Zr$_5$Cu$_3$ (P4/mmm, no. 123), neutral oxygen interstitial, supercell size: 32 atoms | HSE06 hybrid DFT | near-Fermi-level density of states (DOS, window half-width ≈ 0.4 eV): 0.626 states/eV per atom
Sc$_2$ZrPd (P4/mmm, no. 123), neutral scandium-site vacancy, supercell size: 32 atoms, reference: pure elements | GGA-PBEsol | energy of formation: 2.5 eV
Be$_{12}$Nb (I4/mmm, no. 139), neutral beryllium-site vacancy (12-fold site), supercell size: 52 atoms | GGA-PBEsol | near-Fermi-level density of states (DOS, window half-width ≈ 0.4 eV): 0.203 states/eV per atom
(100)-oriented Nb$_2$WTiO$_8$ surface (Cmmm, no. 65), 3.4 Å thick film | r2SCAN+D3(BJ)-ATM | calculated energy band gap: 0.0 eV
Be12Mo (I4/mmm), neutral Be vacancy (14-fold site), 52-atom cell | r2SCAN meta-GGA | near-Fermi-level density of states (DOS, window half-width ≈ 0.4 eV): 0.171 states/eV per atom
Sr$_2$TiOsO$_6$ (Fm$\bar{3}$m, no. 225) | BEEF-vdW | near-Fermi-level density of states (DOS, window half-width ≈ 0.4 eV): 0.454 states/eV per atom
(110)-oriented CaCuO$_2$ surface (Cmmm, no. 65), 8.1 Å thick film | AM05 | electron work function: 5.6 eV
diamond cubic Si (Fd-3m), Pb substituting for Si, 1 in 54 | r2SCAN meta-GGA | unit-cell edge length a: 5.470 Å | mean distance between the dopant and its 4 nearest neighbours: 2.562 Å | relative change in mean atomic volume: 1.365 %